Computed values

| crystal | space group | method | result |
|---|---|---|---|
| NbNi12Sb3 | P4/mmm | DFT (r2SCAN) | Nb 4d partial density of states at the Fermi level per eV per Nb atom 0.54; Ni 3d partial density of states at the Fermi level per eV per Ni atom 0.62; Sb 5s partial density of states at the Fermi level per eV per Sb atom 0.024; Sb 5p partial density of states at the Fermi level per eV per Sb atom 0.49 |
| hexagonal La3PdPt2In3 | P-62m | DFT (r2SCAN) | La 5d partial density of states at the Fermi level per eV per La atom 0.94; La 4f partial density of states at the Fermi level per eV per La atom 0.14; Pd 4d partial density of states at the Fermi level per eV per Pd atom 0.30; Pt 5d partial density of states at the Fermi level per eV per Pt atom 0.20; In 5s partial density of states at the Fermi level per eV per In atom 0.049; In 5p partial density of states at the Fermi level per eV per In atom 0.91 |
| Sc5Co2Sn | I4/mcm | DFT (r2SCAN) | Sc 3d partial density of states at the Fermi level per eV per Sc atom 0.68; Co 3d partial density of states at the Fermi level per eV per Co atom 0.34; Sn 5s partial density of states at the Fermi level per eV per Sn atom 0.006; Sn 5p partial density of states at the Fermi level per eV per Sn atom 0.11 |
| cubic La4Rh6O19 | I23 | DFT (r2SCAN) | La 5d partial density of states at the Fermi level per eV per La atom 0.055; La 4f partial density of states at the Fermi level per eV per La atom 0.020; Rh 4d partial density of states at the Fermi level per eV per Rh atom 0.77; O 2p partial density of states at the Fermi level per eV per O atom 0.16 |
| monoclinic Sr3Sc2ZrAs6 | C2/m | r2SCAN+rVV10 | Sr 4d partial density of states at the Fermi level per eV per Sr atom 0.22; Sc 3d partial density of states at the Fermi level per eV per Sc atom 0.17; Zr 4d partial density of states at the Fermi level per eV per Zr atom 0.18; As 4s partial density of states at the Fermi level per eV per As atom 0.006; As 4p partial density of states at the Fermi level per eV per As atom 0.60 |
| Ba6Si5N2 | Pmmn | DFT (r2SCAN) | Ba 5d partial density of states at the Fermi level per eV per Ba atom 0.24; Si 3p partial density of states at the Fermi level per eV per Si atom 0.18; N 2p partial density of states at the Fermi level per eV per N atom 0.063 |
| ZrFe6Sn6 | P6/mmm | DFT (r2SCAN) | Zr 4d partial density of states at the Fermi level per eV per Zr atom 0.80; Fe 3d partial density of states at the Fermi level per eV per Fe atom 0.24; Sn 5s partial density of states at the Fermi level per eV per Sn atom 0.019; Sn 5p partial density of states at the Fermi level per eV per Sn atom 0.080 |
| tetragonal Y2ScGaN | P4/mmm | DFT (r2SCAN) | Y 4d partial density of states at the Fermi level per eV per Y atom 0.61; Sc 3d partial density of states at the Fermi level per eV per Sc atom 0.84; Ga 4s partial density of states at the Fermi level per eV per Ga atom 0.002; Ga 4p partial density of states at the Fermi level per eV per Ga atom 0.015; N 2p partial density of states at the Fermi level per eV per N atom 0.031 |
| tetragonal Sr3Sn2N2 | I4/mmm | DFT (r2SCAN) | Sr 4d partial density of states at the Fermi level per eV per Sr atom 0.23; Sn 5s partial density of states at the Fermi level per eV per Sn atom 0.029; Sn 5p partial density of states at the Fermi level per eV per Sn atom 0.41; N 2p partial density of states at the Fermi level per eV per N atom 0.28 |
| orthorhombic Sr4InBi8 | Pmm2 | r2SCAN+rVV10 | Sr 4d partial density of states at the Fermi level per eV per Sr atom 0.16; In 5s partial density of states at the Fermi level per eV per In atom 0.069; In 5p partial density of states at the Fermi level per eV per In atom 0.16; Bi 6s partial density of states at the Fermi level per eV per Bi atom 0.025; Bi 6p partial density of states at the Fermi level per eV per Bi atom 0.37 |
| LaCuAs2 | P4/nmm | DFT (r2SCAN) | La 5d partial density of states at the Fermi level per eV per La atom 0.16; La 4f partial density of states at the Fermi level per eV per La atom 0.059; Cu 3d partial density of states at the Fermi level per eV per Cu atom 0.11; As 4s partial density of states at the Fermi level per eV per As atom 0.021; As 4p partial density of states at the Fermi level per eV per As atom 0.26 |
| monoclinic Mn2Fe | Cm | DFT (r2SCAN) | Mn 3d partial density of states at the Fermi level per eV per Mn atom 0.39; Fe 3d partial density of states at the Fermi level per eV per Fe atom 0.49 |
| monoclinic Nb4V2Ga3N3 | C2/c | DFT (r2SCAN) | Nb 4d partial density of states at the Fermi level per eV per Nb atom 0.57; V 3d partial density of states at the Fermi level per eV per V atom 0.91; Ga 4s partial density of states at the Fermi level per eV per Ga atom 0.034; Ga 4p partial density of states at the Fermi level per eV per Ga atom 0.12; N 2p partial density of states at the Fermi level per eV per N atom 0.11 |
| Nb2Co3Ir | P63/mmc | DFT (r2SCAN) | Nb 4d partial density of states at the Fermi level per eV per Nb atom 1.47; Co 3d partial density of states at the Fermi level per eV per Co atom 1.04; Ir 5d partial density of states at the Fermi level per eV per Ir atom 0.54 |
| La2NiPt3Al4 | P-4m2 | DFT (r2SCAN) | La 5d partial density of states at the Fermi level per eV per La atom 0.99; La 4f partial density of states at the Fermi level per eV per La atom 0.10; Ni 3d partial density of states at the Fermi level per eV per Ni atom 0.71; Pt 5d partial density of states at the Fermi level per eV per Pt atom 0.28; Al 3p partial density of states at the Fermi level per eV per Al atom 0.69 |
| Pd6Au5Ga | Immm | DFT (r2SCAN) | Pd 4d partial density of states at the Fermi level per eV per Pd atom 0.22; Au 5d partial density of states at the Fermi level per eV per Au atom 0.099; Ga 4s partial density of states at the Fermi level per eV per Ga atom 0.075; Ga 4p partial density of states at the Fermi level per eV per Ga atom 0.25 |
| monoclinic ordered AuTe0.5S0.5 | Cm | r2SCAN+rVV10 | Au 5d partial density of states at the Fermi level per eV per Au atom 0.035; Te 5s partial density of states at the Fermi level per eV per Te atom 0.004; Te 5p partial density of states at the Fermi level per eV per Te atom 0.13; S 3p partial density of states at the Fermi level per eV per S atom 0.096 |
| tetragonal Hf2MnRh | P4/mmm | DFT (r2SCAN) | Hf 5d partial density of states at the Fermi level per eV per Hf atom 0.20; Mn 3d partial density of states at the Fermi level per eV per Mn atom 0.31; Rh 4d partial density of states at the Fermi level per eV per Rh atom 0.24 |
| orthorhombic NdRhSi2 | Cmcm | DFT (r2SCAN) | Nd 5d partial density of states at the Fermi level per eV per Nd atom 0.63; Rh 4d partial density of states at the Fermi level per eV per Rh atom 0.37; Si 3p partial density of states at the Fermi level per eV per Si atom 0.29 |
| monoclinic K2MgU2Se6 | C2/m | r2SCAN+rVV10 | U 6d partial density of states at the Fermi level per eV per U atom 0.057; U 5f partial density of states at the Fermi level per eV per U atom 1.06; Se 4p partial density of states at the Fermi level per eV per Se atom 0.048 |
| rhombohedral LaFe2Si | R-3m | DFT (r2SCAN) | La 5d partial density of states at the Fermi level per eV per La atom 0.36; La 4f partial density of states at the Fermi level per eV per La atom 0.034; Fe 3d partial density of states at the Fermi level per eV per Fe atom 0.46; Si 3p partial density of states at the Fermi level per eV per Si atom 0.31 |
| tetragonal RhZnSn4 | I4/mcm | DFT (r2SCAN) | Rh 4d partial density of states at the Fermi level per eV per Rh atom 0.83; Zn 3d partial density of states at the Fermi level per eV per Zn atom 0.008; Sn 5s partial density of states at the Fermi level per eV per Sn atom 0.18; Sn 5p partial density of states at the Fermi level per eV per Sn atom 0.30 |
| hexagonal Ba3HfIr2O9 | P63/mmc | DFT (r2SCAN) | Ba 5d partial density of states at the Fermi level per eV per Ba atom 0.004; Hf 5d partial density of states at the Fermi level per eV per Hf atom 0.012; Ir 5d partial density of states at the Fermi level per eV per Ir atom 0.20; O 2p partial density of states at the Fermi level per eV per O atom 0.038 |
| MnFe8 | I4/mmm | DFT (r2SCAN) | Mn 3d partial density of states at the Fermi level per eV per Mn atom 0.51; Fe 3d partial density of states at the Fermi level per eV per Fe atom 0.61 |
| orthorhombic Ta2C (ditantalum carbide) | Pbcn | DFT (r2SCAN) | Ta 5d partial density of states at the Fermi level per eV per Ta atom 0.37; C 2p partial density of states at the Fermi level per eV per C atom 0.048 |
| cubic Ca3Pd4Si4 | I-43m | DFT (r2SCAN) | Ca 3d partial density of states at the Fermi level per eV per Ca atom 0.37; Pd 4d partial density of states at the Fermi level per eV per Pd atom 0.27; Si 3p partial density of states at the Fermi level per eV per Si atom 0.54 |
| Ni3PdTe8 | C2/m | r2SCAN+rVV10 | Ni 3d partial density of states at the Fermi level per eV per Ni atom 0.43; Pd 4d partial density of states at the Fermi level per eV per Pd atom 0.20; Te 5s partial density of states at the Fermi level per eV per Te atom 0.013; Te 5p partial density of states at the Fermi level per eV per Te atom 0.53 |
| hexagonal Zr4GeC3 | P63/mmc | DFT (r2SCAN) | Zr 4d partial density of states at the Fermi level per eV per Zr atom 0.34; Ge 4s partial density of states at the Fermi level per eV per Ge atom 0.012; Ge 4p partial density of states at the Fermi level per eV per Ge atom 0.21; C 2p partial density of states at the Fermi level per eV per C atom 0.072 |
| CaYPdGa | Amm2 | DFT (r2SCAN) | Ca 3d partial density of states at the Fermi level per eV per Ca atom 0.53; Y 4d partial density of states at the Fermi level per eV per Y atom 1.32; Pd 4d partial density of states at the Fermi level per eV per Pd atom 0.19; Ga 4s partial density of states at the Fermi level per eV per Ga atom 0.028; Ga 4p partial density of states at the Fermi level per eV per Ga atom 1.12 |
| tetragonal TiMn4Pt15 | P4/mmm | DFT (r2SCAN) | Ti 3d partial density of states at the Fermi level per eV per Ti atom 0.46; Mn 3d partial density of states at the Fermi level per eV per Mn atom 0.18; Pt 5d partial density of states at the Fermi level per eV per Pt atom 0.76 |
| hexagonal Dy6FeTe2 | P-62m | r2SCAN+rVV10 | Dy 5d partial density of states at the Fermi level per eV per Dy atom 0.83; Fe 3d partial density of states at the Fermi level per eV per Fe atom 0.72; Te 5s partial density of states at the Fermi level per eV per Te atom 0.006; Te 5p partial density of states at the Fermi level per eV per Te atom 0.064 |
| Ni5Pt7 | Pmm2 | DFT (r2SCAN) | Ni 3d partial density of states at the Fermi level per eV per Ni atom 0.58; Pt 5d partial density of states at the Fermi level per eV per Pt atom 0.50 |